DFT results

Task: estimate the r²SCAN+rVV10 result for a full inhibitor layer of N,N-dimethylaniline (bound by PhNMe2 → C8H10N* + ½ H2) on bare W(110) slab (supercell area 1.48 nm², surface density 2.0 molecules per nm²).
Answer: widest pinhole diameter upon removal of the most weakly adsorbed molecule 6.1 Å, van der Waals surface coverage 0.94, maximum pinhole diameter 1.7 Å and average adsorbate height above the surface (to the top atom of each molecule) 4.3 Å

Q: What does r²SCAN+rVV10 give for a full inhibitor layer of methoxytrimethylsilane (bound by SiMe3(OMe) + H* → SiC3H9* + CH4O) on non-crystalline SiO2 with 4.1 surface OH groups per square nanometer (supercell area 1.45 nm², surface density 2.8 molecules per nm²) (remark: one patch of a glass that a learned potential made; the slab has a lower form; this layer may not form)?
A: The widest pinhole diameter upon removal of the most weakly adsorbed molecule is 5.1 Å, the van der Waals surface coverage is 0.79, the maximum pinhole diameter is 3.2 Å and the average adsorbate height above the surface (to the top atom of each molecule) is 3.1 Å.

Q: What does r²SCAN+rVV10 give for a full inhibitor layer of imidazole (bound by imidazole → C3H3N2* + ½ H2) on TiN(100) (clean surface) (supercell area 1.78 nm², surface density 3.9 molecules per nm²)?
A: The widest pinhole diameter upon removal of the most weakly adsorbed molecule is 4.9 Å, the van der Waals surface coverage is 0.88, the maximum pinhole diameter is 1.6 Å and the average adsorbate height above the surface (to the top atom of each molecule) is 3.8 Å.

Task: estimate the r²SCAN+rVV10 result for a full inhibitor layer of 2,2,6,6-tetramethyl-3,5-heptanedione (enol) (bound by Hthd + OH* → C11H19O2* + H2O) on non-crystalline Al2O3 with 7.2 surface OH groups per square nanometer (supercell area 1.11 nm², surface density 1.8 molecules per nm²) (remark: one patch of a glass that a learned potential made; the slab has a lower form).
Answer: widest pinhole diameter upon removal of the most weakly adsorbed molecule 5.0 Å, van der Waals surface coverage 0.93, maximum pinhole diameter 1.2 Å and average adsorbate height above the surface (to the top atom of each molecule) 5.3 Å

Task: estimate the r²SCAN+rVV10 result for a full inhibitor layer of trimethylamine (bound by NMe3 → C3H8N* + ½ H2) on bare Mo(110) (1.54 nm² cell, 3.3 molecules per nm²) (remark: its electronic state is in doubt).
Answer: widest pinhole diameter upon removal of the most weakly adsorbed molecule 3.2 Å, van der Waals surface coverage 0.81, maximum pinhole diameter 2.5 Å and average adsorbate height above the surface (to the top atom of each molecule) 4.1 Å

Q: What does r²SCAN+rVV10 give for a full inhibitor layer of aniline (bound by aniline → C6H6N* + ½ H2) on bare Cu(111) (1.48 nm² cell, 5.4 molecules per nm²) (remark: the full layer is unfavourable at 200 °C and 100 Pa)?
A: The widest pinhole diameter upon removal of the most weakly adsorbed molecule is 1.8 Å, the van der Waals surface coverage is 1, the maximum pinhole diameter is 0.1 Å and the average adsorbate height above the surface (to the top atom of each molecule) is 6.4 Å.

Task: estimate the r²SCAN+rVV10 result for a full inhibitor layer of benzenethiol (bound by PhSH → C6H5* + S* + ½ H2) on bare Ru(0001) slab (supercell area 1.57 nm², surface density 1.9 molecules per nm²) (remark: the first product reacted further; this form may be reached only by further steps).
Answer: widest pinhole diameter upon removal of the most weakly adsorbed molecule 5.9 Å, van der Waals surface coverage 0.83, maximum pinhole diameter 1.8 Å and average adsorbate height above the surface (to the top atom of each molecule) 2.7 Å

Task: estimate the r²SCAN+rVV10 result for a full inhibitor layer of (diethylamino)trimethylsilane (bound by SiMe3(NEt2) + H* → SiC3H9* + C4H11N) on non-crystalline HfO2 with 6.7 surface OH groups per square nanometer (supercell area 1.19 nm², surface density 2.5 molecules per nm²) (remark: one patch of a glass that a learned potential made).
Answer: widest pinhole diameter upon removal of the most weakly adsorbed molecule 4.7 Å, van der Waals surface coverage 0.75, maximum pinhole diameter 3.8 Å and average adsorbate height above the surface (to the top atom of each molecule) 3.2 Å